a single W adatom on Cu(100) with Mg in a quarter of its top layer by r2SCAN+rVV10 (remark: the adatom is metastable, as it's lower once it enters or rearranges the surface; functionals disagree on its spin; the added element's arrangement is assumed) => minimum adatom–Cu distance in the ground-state adsorption geometry 2.43 Å, adatom height at the lowest-energy site, relative to the outermost atom of the clean surface 1.43 Å, net Bader charge at the lowest-energy adsorption site -0.15 e, magnitude of the adatom's Hirshfeld magnetic moment (spin only) at the lowest-energy site 3.42 Bohr magnetons